Simulation summary

| compound | space group | system | method | calculated VBM–CBM gap [eV] |
|---|---|---|---|---|
| V3CrSe8 | R-3m, rhombohedral | nanosheet, 2 layers | HSE03 | 0.0 |
| Hf3Nb2C3N2 | - | (110) film, about 9 Å thick (on the ordered crystal's own axes) | r²SCAN | 0.0 |
| ZnInAsSe | R3m, rhombohedral | (11-20) slab, 16.7 Å film | LDA | 0.8 |
| Ni2HfGe2 | P4/nmm, tetragonal | - | r2SCAN+rVV10 | 0.0 |
| WTi2VC4 | C2/m | - | HSE | 0.0 |
| CrRu3 | P-6m2, hexagonal | (11-20) slab, 4.0 Å film | r²SCAN | 0.0 |
| AgCuIn2Se2Te2 | C2, monoclinic | - | HSE | 0.8 |
| IrZn2Ge | P6_3/mmc, hexagonal | - | HSE | 0.0 |